Computed values

LDA predicts that Ac2SH4 (space group R-3m) has a calculated smallest direct gap of 2.310 eV.

evGW0@r²SCAN gives B2AsSb (space group R3m) (constrained to the B2PSb lattice) a calculated smallest direct gap of 2.300 eV.

PBEsol gives InSbV2O8 (space group P2) a calculated smallest direct gap of 2.461 eV.

PBEsol+U gives Sr3Zn3BiAs2H3 (space group R3) (at 7.5 GPa) a calculated smallest direct gap of 1.270 eV.

HSE06 predicts that InAl3P4 (space group Amm2) (at 3 GPa) has a calculated smallest direct gap of 2.118 eV.

r²SCAN gives HgCd2S2Se (space group R3m) (on the lattice of HgMg2S2Se) a calculated smallest direct gap of 0.589 eV.

PBE0 predicts that InSbO3 (space group R3m) has a calculated smallest direct gap of 5.671 eV.

HISS predicts that TiMo2Se6 (space group P3m1) ((0001) plane strained biaxially by -1.5%) (remark: doubtful) has a calculated smallest direct gap of 1.428 eV.